Crystal & Space group & System & Functional & Remark & Result \\
\hline
ordered Mg$_{0.5}$Zn$_{0.5}$WO$_{4}$ & #3 & - & DFT-HSE06 & - & computed widest gap near the Fermi level 4.545 eV; computed gap between filled and empty levels 4.545 eV \\
MgFe2SnO6 & R3 & - & DFT-PBEsol & - & largest spin moment on one atom 3.657 μB \\
Co$_{2}$NiSi$_{6}$(1 0 0) & #71 & 7.6 Å slab & PET-OMat-S (machine-learned potential) & - & surface energy 1.54 J/m² \\
In2Te2S & Cm & - & DFT-PBE & - & density 4.954 g/cm³; mean distance to the nearest neighbour 2.663 Å; lattice constant a 14.31 Å; lattice constant b 4.259 Å; lattice constant c 6.190 Å; β of the conventional cell 113.3 ° \\
SrHfZn$_{4}$Sb$_{4}$ & #10 & point defect $\mathrm{In_{Zn}}$ (7-fold site), dopant: In, 12.5% & DFT-PBEsol & - & density of states within about 0.4 eV of the Fermi level 0.375 states/eV per atom \\
HfSSe & #12 & nanosheet, 3 layers thick & PBE+D3(BJ) & - & mean distance to the nearest neighbour 2.580 Å; height between the outermost atoms 15.24 Å; mean spacing of the layers 5.989 Å \\
MgTiB$_{4}$ & #191 & - & DFT (LDA) & - & elastic constant C33 364.9 GPa; elastic constant C44 88.97 GPa \\
ordered Hf$_{0.5}$Ti$_{0.5}$Si$_{2}$ & #38 & - & RPBE & doubtful: it includes the strain energy of another functional's geometry & formation energy -0.51 eV per atom \\